Simulation summary

Ti5Co3 (space group P4/mmm) by PET-OMat-S (machine-learned potential) -> lowest zone-center optical phonon frequency (negative if imaginary) 79.94 cm⁻¹